Calculations on a La3Co3Bi(0001) slab (P6_3/m) (4.2 Å thick) with DFT-PBEsol yield a density of states within about 0.2 eV of the Fermi level of 0.504 states/eV per atom and a largest spin moment on one atom of 0.000 μB.
Calculations on a (001) film of Ca2In2Bi3 (about 10 Å thick ({0001} on the underlying hexagonal axes)) with DFT-HSE06 yield a density of states within about 0.2 eV of the Fermi level of 0.383 states/eV per atom.
With MACE-MPA-0 (machine-learned potential), we obtain for a silicon atom occupying a germanium lattice site in clinoenstatite-type magnesium metagermanate (on 1 of 8 sublattice sites) a substitution energy of -3.2 eV.
With PET-OMAD-S (machine-learned potential), we obtain for YScIrZn (F-43m) a formation energy of -0.6 eV per atom.
With PBEsol+DMFT, we obtain for a Ta2WMo8(100) slab (C2/m) (15.5 Å thick) a largest lasting moment of a d shell in the paramagnet of 0.149 μB, a largest instantaneous moment of a d shell of 1.798 μB and a mass enhancement of the quasiparticles of 1.077.
Calculations on a film, in (110) orientation, of MgMnRhPt (≈9 Å thick, Mg → Cd substitution at the outermost Mg sites) with HISS yield a magnetic moment of 1.3 μB per atom.
With DFT-r2SCAN, we obtain for the (110) surface of Ba4Mg5Y (P4/mmm) (5.8 Å film) a surface energy of 0.5 J/m².
Calculations on a Ta2Ge(101) slab (I4/mcm) (4.0 Å thick) with HISS yield a density of states within about 0.2 eV of the Fermi level of 0.561 states/eV per atom.
Calculations on a neutral Ge-on-Te antisite in a sheet of GeTe (32-atom cell, Te-rich) with DFT-PBEsol yield a formation energy of 1.3 eV.
Calculations on In3GaAs4 (R3m) with DFT-r2SCAN yield a lattice constant a of 4.244 Å and a lattice constant c of 83.30 Å.
With DFT-HSE06, we obtain for a Ti2CoCu(110) slab (Fm-3m) (6.3 Å thick) (remark: doubtful: it includes the strain energy of another functional's geometry) a surface energy of 1.8 J/m².
Calculations on an aluminum atom occupying an antimony lattice site in Ni2SnSb (Pmmn) (on 1 of 8 sublattice sites) with DFT-PBEsol yield a density of states within about 0.4 eV of the Fermi level of 0.478 states/eV per atom.